First-principles data

HSE06 at r²SCAN's lattice predicts that N at an interstitial site adjacent to interstitial C in 4H-SiC (#186) (4H polytype, charge state +1, point group Cs) has a shortest C–C bond length at the defect of 1.339 Å and a N–C bond length at the defect of 1.421 Å.